Calculated properties

amorphous InGaZnO4 (cooled at 3 K/ps), Ga atom (bonded to 4 O at 1.82 to 1.93 Å), defect-free, quenched sample 4 / r2SCAN (remark: such values missed their lab check; a learned potential made the glass; the sign means little, as η is near 1) / ⁷¹Ga quadrupole coupling constant (C_Q) 11.3 MHz / asymmetry ηQ of the quadrupole coupling tensor 0.97